Q: What does r²SCAN give for Na2PtS2 [Cmc21]?
A: The elastic constant (C11) is 155 GPa, the elastic constant (C12) is 27.3 GPa, the elastic constant (C13) is 25.6 GPa, the elastic constant (C22) is 57.4 GPa, the elastic constant (C23) is 32.9 GPa and the elastic constant (C33) is 54.4 GPa.

Q: What does r²SCAN give for Zr₂Pt₂AlSb [I-42d]?
A: The elastic constant (C11) is 223 GPa, the elastic constant (C12) is 107 GPa, the elastic constant (C13) is 105 GPa, the elastic constant (C33) is 220 GPa, the elastic constant (C44) is 74.3 GPa and the elastic constant (C66) is 73.8 GPa.

Q: What does r²SCAN give for AlPO₄ [C2]?
A: The elastic constant (C44) is 9.6 GPa, the elastic constant (C55) is 35.6 GPa, the elastic constant (C66) is 24.3 GPa, the elastic constant (C15) is -10.6 GPa, the elastic constant (C25) is 5.9 GPa and the elastic constant (C35) is -4.7 GPa.

Task: estimate the r²SCAN result for ZnBeGe₂N₄ [I-4].
Answer: elastic constant (C16) 0.5 GPa

Q: What does r2SCAN and PBEsol+U give for Sr2MnZrS5 [Cmc21]?
A: The elastic constant (C44) is 26.8 GPa, the elastic constant (C55) is 29.1 GPa and the elastic constant (C66) is 31.3 GPa.

Q: What does r²SCAN give for NaBe₄SbO₇ [P6₃mc]?
A: The elastic constant (C11) is 378 GPa, the elastic constant (C12) is 117 GPa, the elastic constant (C13) is 102 GPa, the elastic constant (C33) is 393 GPa and the elastic constant (C44) is 115 GPa.

Q: What does r²SCAN give for Na₂ZnGeO₄ [Pc]?
A: The elastic constant (C11) is 111 GPa, the elastic constant (C12) is 40.6 GPa, the elastic constant (C13) is 67.7 GPa, the elastic constant (C22) is 111 GPa, the elastic constant (C23) is 80.7 GPa and the elastic constant (C33) is 125 GPa.

Task: estimate the r2SCAN+rVV10 and r2SCAN result for Ag₂ScGaSe₄ [I-4].
Answer: elastic constant (C16) -0.3 GPa

Task: estimate the r2SCAN and HSE06 result for La₂MnO₂Se₂ [Cmc2₁].
Answer: elastic constant (C44) 37.5 GPa, elastic constant (C55) 32.6 GPa and elastic constant (C66) 38.3 GPa

Task: estimate the r2SCAN+rVV10 and r2SCAN result for Mo2SeS3 [P3m1].
Answer: elastic constant (C11) 220 GPa, elastic constant (C12) 56.4 GPa, elastic constant (C13) 10.9 GPa, elastic constant (C33) 48.9 GPa, elastic constant (C44) 15.4 GPa and elastic constant (C14) -0.1 GPa

Q: What does r2SCAN+U and HSE06 give for MgInCrO₄ [P4₁22]?
A: The elastic constant (C11) is 283 GPa, the elastic constant (C12) is 95.7 GPa, the elastic constant (C13) is 154 GPa, the elastic constant (C33) is 222 GPa, the elastic constant (C44) is 95.7 GPa and the elastic constant (C66) is 37.9 GPa.

Q: What does r²SCAN give for Ag₂In₂SiS₆ [Cc]?
A: The elastic constant (C11) is 69.3 GPa, the elastic constant (C12) is 29.9 GPa, the elastic constant (C13) is 22.0 GPa, the elastic constant (C22) is 53.7 GPa, the elastic constant (C23) is 26.7 GPa and the elastic constant (C33) is 64.2 GPa.